DFT results

When a vacancy of O in beta-Ga2O3 [C2/m] (on the O site with 3 Ga neighbours at a mean 1.87 Å, net spin 1 μB at charge +1 and 0 μB at charge 0, in a metastable form at charge +1) is calculated with HISS (remark: one charge is never the lowest (negative U); such values missed their lab check), the classical (Franck-Condon) emission energy for radiative electron capture at charge +1 is 1.12 eV and the vertical defect-to-conduction-band transition energy, initial charge 0 is 4.11 eV.
We ran r²SCAN on rhodium in an interstitial position in 4H-SiC (net magnetization 1 μB (q = +2), 2 μB (q = +1)) (remark: the spin is unsure; such energies were too low in their lab check) and found that its classical (Franck-Condon) emission energy for radiative electron capture at charge +2 is 1.47 eV, its vertical defect-to-conduction-band transition energy, initial charge +1 is 2.24 eV, its E_em for hole capture at q = +1 (vertical, if radiative) is 0.37 eV and its Franck-Condon photoionization energy for hole release from charge +2 is 1.14 eV.
We ran DD-r2SCAN on a sulfur dopant on an oxygen site in InGaZnO4 [P2/m, monoclinic] (cation-ordered structure, O site coordinated by 2 Ga + 2 Zn, average distance 1.99 Å, total magnetic moment 1 μB for q = +3 and 0 μB for q = +2, metastable configuration for q = +3) (remark: one charge is never the lowest (negative U); an unsure charge correction; such values missed their lab check) and found that its classical (Franck-Condon) emission energy for radiative electron capture at charge +3 is 2.31 eV and its Franck-Condon photoionization energy for hole release from charge +3 is 1.78 eV.
We ran HSE on the zinc-iron pair (Zn_Si–Fe_i) in diamond cubic Si (net magnetization 4 μB (q = 0), 3 μB (q = -1)) (remark: such energies were too low in their lab check) and found that its classical (Franck-Condon) emission energy for radiative electron capture at charge 0 is 0.27 eV, its vertical defect-to-conduction-band transition energy, initial charge -1 is 0.45 eV, its E_em for hole capture at q = -1 (vertical, if radiative) is 0.69 eV and its Franck-Condon photoionization energy for hole release from charge 0 is 0.87 eV.
When O on N's site in β-Si3N4 [P63/m] (on the N site with 3 Si neighbours at a mean 1.74 Å, net spin 1 μB at charge -2 and 0 μB at charge -3, in a metastable form at charge -2) is calculated with HISS (remark: it has rearranged away from the named sites; one charge is never the lowest (negative U); such values missed their lab check), the classical (Franck-Condon) emission energy for radiative electron capture at charge -2 is 1.42 eV, the vertical defect-to-conduction-band transition energy, initial charge -3 is 3.47 eV, the E_em for hole capture at q = -3 (vertical, if radiative) is 3.15 eV and the Franck-Condon photoionization energy for hole release from charge -2 is 5.21 eV.
We ran DD-r2SCAN on B on Si's site next to a vacancy of O in α-quartz SiO2 [P3221] (net spin 0 μB at charge +1 and 1 μB at charge 0, in a metastable form at charge +1) (remark: such values missed their lab check) and found that its classical (Franck-Condon) emission energy for radiative electron capture at charge +1 is 2.24 eV, its vertical defect-to-conduction-band transition energy, initial charge 0 is 7.66 eV, its E_em for hole capture at q = 0 (vertical, if radiative) is 2.92 eV and its Franck-Condon photoionization energy for hole release from charge +1 is 8.34 eV.
When an arsenic dopant on a hafnium site in baddeleyite-type HfO2 (net magnetization 1 μB (q = 0), 0 μB (q = -1)) is calculated with HSE (remark: one charge is never the lowest (negative U); the host also self-traps holes; such energies were too low in their lab check), the E_em for hole capture at q = -1 (vertical, if radiative) is 0.89 eV and the Franck-Condon photoionization energy for hole release from charge 0 is 3.10 eV.
When Cr on Si's site in zinc-blende SiGe [F-43m] (an ordered alloy, net spin 2 μB at charge 0 and 3 μB at charge -1) is calculated with HSE (remark: may be a broken-symmetry spin state; such energies were too low in their lab check), the classical (Franck-Condon) emission energy for radiative electron capture at charge 0 is 0.33 eV, the vertical defect-to-conduction-band transition energy, initial charge -1 is 0.60 eV, the E_em for hole capture at q = -1 (vertical, if radiative) is 0.49 eV and the Franck-Condon photoionization energy for hole release from charge 0 is 0.76 eV.
When iron on a lattice site in C [Fd-3m, cubic] (net magnetization 0 μB (q = 0), 1 μB (q = -1)) is calculated with HSE (remark: such energies were too low in their lab check), the classical (Franck-Condon) emission energy for radiative electron capture at charge 0 is 1.09 eV, the vertical defect-to-conduction-band transition energy, initial charge -1 is 1.57 eV, the E_em for hole capture at q = -1 (vertical, if radiative) is 3.72 eV and the Franck-Condon photoionization energy for hole release from charge 0 is 4.21 eV.
We ran DD-r2SCAN on Ca on Ga's site next to a vacancy of N in wurtzite GaN [P63mc] (net spin 0 μB at charge +2 and 1 μB at charge +1) (remark: such values missed their lab check) and found that its classical (Franck-Condon) emission energy for radiative electron capture at charge +2 is 1.68 eV, its vertical defect-to-conduction-band transition energy, initial charge +1 is 3.44 eV, its E_em for hole capture at q = +1 (vertical, if radiative) is 0.25 eV and its Franck-Condon photoionization energy for hole release from charge +2 is 2.01 eV.
We ran HSE on Br on O's site in α-Al2O3 [R-3c] (net spin 1 μB at charge +2 and 0 μB at charge +1, in a metastable form at charge +1) (remark: one charge is never the lowest (negative U); such energies were too low in their lab check) and found that its classical (Franck-Condon) emission energy for radiative electron capture at charge +2 is 5.73 eV and its Franck-Condon photoionization energy for hole release from charge +2 is 2.38 eV.
We ran DD-r2SCAN on niobium on a lattice site in diamond-cubic Ge [Fd-3m, cubic] (net magnetization 1 μB (q = 0), 2 μB (q = -1)) (remark: such values missed their lab check) and found that its classical (Franck-Condon) emission energy for radiative electron capture at charge 0 is 0.59 eV, its vertical defect-to-conduction-band transition energy, initial charge -1 is 0.65 eV, its E_em for hole capture at q = -1 (vertical, if radiative) is 0.05 eV and its Franck-Condon photoionization energy for hole release from charge 0 is 0.11 eV.
We ran HISS on a sulfur dopant on an oxygen site in monoclinic ZrO2 (O sublattice position coordinated by 3 Zr atoms, mean separation 2.09 Å, total spin magnetization 1 μB (charge state +1), 0 μB (charge state 0)) (remark: it has rearranged away from the named sites; one charge is never the lowest (negative U); such values missed their lab check) and found that its classical (Franck-Condon) emission energy for radiative electron capture at charge +1 is 2.49 eV and its vertical defect-to-conduction-band transition energy, initial charge 0 is 5.19 eV.
When a zinc vacancy defect in B4 ZnO (net magnetization 2 μB (q = 0), 1 μB (q = -1)) is calculated with r²SCAN (remark: such energies were too low in their lab check), the classical (Franck-Condon) emission energy for radiative electron capture at charge 0 is 0.82 eV and the Franck-Condon photoionization energy for hole release from charge 0 is 0.44 eV.